Task: estimate the scalar-relativistic MP2 result for an isolated neutral Au–Tl atom pair (lowest state found, E(AB) − E(A) − E(B)) (remark: not checked against measurements; lacks spin-orbit coupling, which matters here).
Answer: energy relative to the separated atoms at R = 2 Å 1.440 eV, energy relative to the separated atoms at R = 2.2 Å -1.786 eV and energy relative to the separated atoms at R = 2.4 Å -2.939 eV

Task: estimate the scalar-relativistic Hartree-Fock result for an isolated neutral Y–Sb atom pair (lowest state found, E(AB) − E(A) − E(B)) (remark: not checked against measurements).
Answer: energy relative to the separated atoms at R = 0.7 Å 1005.6 eV, energy relative to the separated atoms at R = 0.8 Å 605.1 eV, energy relative to the separated atoms at R = 0.9 Å 378.7 eV, energy relative to the separated atoms at R = 1 Å 248.1 eV, energy relative to the separated atoms at R = 1.1 Å 168.2 eV and energy relative to the separated atoms at R = 1.2 Å 116.3 eV

Task: estimate the scalar-relativistic ωB97M-V result for an isolated neutral Mg–Sc atom pair (lowest state found, E(AB) − E(A) − E(B)) (remark: not checked against measurements).
Answer: energy relative to the separated atoms at R = 1.6 Å 8.801 eV, energy relative to the separated atoms at R = 1.8 Å 5.119 eV, energy relative to the separated atoms at R = 2 Å 3.047 eV, energy relative to the separated atoms at R = 2.2 Å 1.832 eV, energy relative to the separated atoms at R = 2.4 Å 1.168 eV and energy relative to the separated atoms at R = 2.6 Å 0.859 eV

Q: What does scalar-relativistic CCSD(T) give for an isolated pair of neutral V and Kr atoms (lowest electronic state found, relative to the separate atoms) (remark: not checked against measurements)?
A: The energy relative to the separated atoms at R = 0.9 Å is 196.3 eV, the energy relative to the separated atoms at R = 1 Å is 127.0 eV, the energy relative to the separated atoms at R = 1.1 Å is 84.06 eV, the energy relative to the separated atoms at R = 1.2 Å is 56.64 eV, the energy relative to the separated atoms at R = 1.3 Å is 38.41 eV and the energy relative to the separated atoms at R = 1.4 Å is 26.30 eV.